Q: What does PET-OMat-S (machine-learned potential) give for tetragonal Sn₂SeTe (P4/mmm) (remark: without LO-TO splitting)?
A: The top optical phonon is 76 cm-1.

Q: What does DFT-HSE06 give for cubic Ti-Ru-Rh-In compound TiRuRhIn (F4̄3m)?
A: The calculated band gap is 0.00 eV.

Task: estimate the DFT-PBEsol result for MgTiCdGa (Pmmm).
Answer: density of states within about 0.2 eV of the Fermi level 0.479 states/eV per atom, mean Fermi velocity 4.208 10⁵ m/s, shear modulus (Hill average) 52.48 GPa, Young's modulus (Hill average) 131.2 GPa, Poisson's ratio (Hill average) 0.250 and longitudinal speed of sound in a polycrystal 5.096 km/s

Q: What does MACE-MPA-0 (machine-learned potential) give for monoclinic Nb-V-Mo compound NbV₈Mo (C2/m)?
A: The lowest optical phonon at the zone centre (negative if imaginary) is 129.0 cm⁻¹.

Q: What does DFT-PBEsol give for Nb5Ni3 (P4/mmm)?
A: The volume is 14.7 Å³/atom.

Q: What does DFT-HSE06 give for tetragonal scandium palladium arsenide ScPd₅As (P4/mmm)?
A: The volume is 16.0 Å³/atom.

Q: What does CHGNet 0.3.0 (machine-learned potential) give for orthorhombic nickel copper oxide NiCu₃O₆ (Cmmm)?
A: The bulk modulus is 142 GPa.

Q: What does DFT-r2SCAN give for InGeP (P3m1) (+1.5% biaxial strain in the (0001) plane)?
A: The volume is 25.4 Å³/atom.

Task: estimate the HSE06+D3 result for tetragonal SiH₈ (I4̄m2) (under 1 GPa).
Answer: calculated band gap 8.32 eV

Q: What does DFT-PBEsol give for rhombohedral Cd₃SnSe₂Te₂ (R3m) (same cell size and shape as Pb₃SnSe₂Te₂)?
A: The density of states within about 0.2 eV of the Fermi level is 0.079 states/eV per atom.

Q: What does DFT-PBEsol give for rhombohedral InGa₂BSb₄ (R3m)?
A: The volume is 27.2 Å³/atom.

Q: What does DFT-r2SCAN give for tetragonal strontium palladium arsenide Sr₂Pd₄As₃ (I4̄m2) (-0.5% biaxial strain parallel to (001))?
A: The density of states within about 0.2 eV of the Fermi level is 0.422 states/eV per atom, the energy relative to the unstrained cell is 0.548 meV/atom and the mean in-plane stress, positive in tension is -0.662 GPa.

Task: estimate the MACE-MPA-0 (machine-learned potential) result for trigonal HgCu₃S₃Te (P3m1).
Answer: volume 21.6 Å³/atom

Task: estimate the GLLB-SC result for baddeleyite-type titanium(IV) oxide (+2% uniaxial deformation along [010]).
Answer: calculated band gap 4.20 eV
In experiments on unstrained TiO2 (phase not stated), the band gap is 3.03 eV (300 K).

Q: What does BEEF-vdW give for tetragonal Fe-Co-Ga compound FeCoGa (I4mm)?
A: The volume is 12.3 Å³/atom.

Q: What does optB88-vdW give for tetragonal strontium chromium oxide SrCrO₂ (P4/mmm) (same cell size and shape as SrCuO₂)?
A: The density of states within about 0.2 eV of the Fermi level is 0.749 states/eV per atom, the mean Fermi velocity is 2.073 10⁵ m/s, the spin polarisation near the Fermi level is 76.73 % and the largest spin moment on one atom is 2.753 μB.

Q: What does SevenNet-0 (machine-learned potential) give for trigonal silver lithium iridium hydride AgLi₂IrH₆ (P3̄m1)?
A: The bulk modulus is 30 GPa.

Task: estimate the SCAN+rVV10 result for orthorhombic Ta-Mn-Al compound Ta₂Mn₃Al (Cmmm) (+2.4% biaxial strain parallel to (001)).
Answer: net moment 0.31 μB/atom

Q: What does DD-RSH-CAM give for C18H10Cl2O2Se2 (P-1) (at 4 GPa)?
A: The calculated band gap is 2.20 eV.

Task: estimate the DFT-HSE06 result for Ni6GaAl5 (Cmmm).
Answer: calculated band gap 0.00 eV

Task: estimate the rMS-RPBEl result for monoclinic tin carbide Sn₃C₄ (C2/m) (remark: doubtful: it includes the strain energy of another functional's geometry).
Answer: energy of formation 1.00 eV/atom

Task: estimate the DFT-PBEsol result for trigonal Cs₃RbLi₂BiAs (P3m1) (remark: doubtful: the gap is so narrow that the bands may be crossed or inverted).
Answer: calculated smallest direct gap 0.037 eV

Task: estimate the DFT-r2SCAN result for tetragonal silver zinc phosphate (I4̄).
Answer: calculated band gap 2.13 eV

Q: What does vdW-DF-cx give for TiVPtSe6 (Cm)?
A: The density of states within about 0.2 eV of the Fermi level is 0.339 states/eV per atom, the spin polarisation near the Fermi level is 77.11 % and the largest spin moment on one atom is 1.236 μB.